According to PBE, monoclinic NdCuSe2 [P21/c] (remark: 4f moments left out) has a magnetization M of 0.00 Bohr magnetons per atom.
At the r2SCAN level, orthorhombic MgVB4 [Immm] (nonmagnetic calculation) shows a bulk elastic modulus of 216 GPa.
At the HSE06, of the electrons alone, at long wavelengths level, dolomite (CaMg(CO3)2) shows a real part of the refractive index of 1.604 and a Δn of 0.163. In the lab, it shows a refractive index of 1.62 (dolomite, at 589 nm, mean of principal indices) and a size of the birefringence of 0.177 (dolomite).
At the r2SCAN level, trigonal Eu3(PO4)2 [P-3] (remark: the magnetic order is undecided) shows a magnetization M of 1.62 Bohr magnetons per atom.
According to r²SCAN+U+rVV10, tetragonal CsMnF4 [P4/mbm] has a mass per unit volume of 4.39 g/cm³.
At the a study of an altermagnet's splitting in HSE06 (with r²SCAN+U's k-mesh correction) level, tetragonal MnFeF4 [I41md] shows an average altermagnetic spin splitting (HSE06) of 0.020 eV.
According to HSE06, triclinic LaMoO4Br [P-1] has a calculated Eg of 3.24 eV.
According to HSE06, orthorhombic AgIO3 [Pnma] has a calculated lowest direct bandgap of 4.17 eV. When AgIO3 (Pca21) is measured, the band gap is 3.4 eV (approximate value).
According to r2SCAN, hexagonal LaZnSn [P-6m2] has a magnetization M of 0.00 Bohr magnetons per atom.
At the HSEsol level, orthorhombic Na2AgP [Cmcm] shows a calculated Eg of 1.18 eV.
At the DD-r²SCANH with spin-orbit coupling level, orthorhombic GaTeBr [Pnnm] shows an energy by which the lowest direct gap exceeds the band gap with the DD-r2SCANH functional of 0.00 eV.
According to r2SCAN, triclinic Sr2Lu6O11 [P1] has a mass per unit volume of 8.96 g/cm³, a decomposition energy (negative if stable) of 46 meV per atom and a cohesion energy of 6.85 eV per atom.